| Compound | Symmetry | Case | experimental value | Theory | Computed energy gap [eV] |
|---|---|---|---|---|---|
| WSeBr₄ | I4 | - | - | r2SCAN+rVV10 | 1.4 |
| KInF₃ | P1̄ | - | - | HSE06 | 4.7 |
| NaMgP | P4/nmm | - | - | DD-RSH-CAM | 2.8 |
| BaPb₃S₄ | R3̄m | - | - | r2SCAN | 1.3 |
| Li₄HgP₂ | R3̄m | - | - | r2SCAN+rVV10 | 0.7 |
| NaMg(HCO₂)₃ | P2₁3 | - | - | HSE06 | 7.1 |
| RbNa₂Au₃P₂ | R3̄m | - | - | r2SCAN+rVV10 | 0.5 |
| Ca₃GeTe₄ | R3m | - | - | DD-r2SCANH with spin-orbit coupling | 1.7 |
| KAlTe2 | C2/c | - | - | r2SCAN | 2.5 |
| Be2VN3 | Cmc21 | - | - | evGW0 | 3.3 |
| PdSb₆ | R3̄ | without spin polarization | - | r2SCAN | 0.0 |
| LaAg(IO₃)₄ | Cc | - | - | HSE06 | 4.0 |
| SbOCl | P2₁/m | - | - | HSE06 | 3.2 |
| PbBeF4 | Pnma | - | - | HSE06 | 6.7 |
| Cs2K2HgS2 | P3m1 | - | - | HSE06 | 2.1 |
| K₁₁Na₁₀Cl₂₁ | Imm2 | - | - | r2SCAN+rVV10 | 5.6 |
| Th(CN2)2 | I4/mmm | - | - | HSE06 | 3.7 |
| SnI₂ | Pmma | - | SnI2 (C2/m): band gap = 2.4 eV | optB86b-vdW | 1.3 |
| chalcopyrite LiGaTe2 | I-42d | - | band gap = 2.31 eV (chalcopyrite) | PBE0 | 3.2 |
| BaYTe2 | P63/mmc | - | - | r2SCAN | 0.0 |
| K2Li3AlSe4 | C222 | - | - | HSE06 | 3.5 |
| YHSe | P-6m2 | - | - | HSE06 | 2.3 |
| K3NbO2Br4 | Amm2 | - | - | r2SCAN+rVV10 | 2.5 |
| BaAgP | P6₃/mmc | - | - | r2SCAN+rVV10 | 0.4 |